DFT results

MnFeGaO4 (Imma) by HSE06 → theoretical direct gap Eg^dir 2.27 eV, ρ_calc 5.32 g/cm^3, ΔE vs. competing phases 10 meV/atom
Chevrel-phase AgMo6S8 by r²SCAN → formation energy per atom -0.75 eV/atom